Calculated properties

When TaIr2B2 [Cc] is calculated with r²SCAN, the ΔE_f is -0.54 eV per atom.